{"formula": "migration of platinum in the plane of the coincidence interface between Rh(111) and the Ti-terminated (111) face of TiN", "case": "16:13 coincidence cell, rotation angle 13.9°, TiN strained by -0.4% and -0.4%", "xc": "DFT (PBEsol)", "remark": "the same calculation in r2SCAN missed its lab check; an idealized interface; metastable, as the host can rebuild around the defect", "E_m(Pt_Rh–V_Rh) along [1̄01] [eV]": 2.10, "E_m(Pt_Rh–V_Rh) along [12̄1] [eV]": 2.10}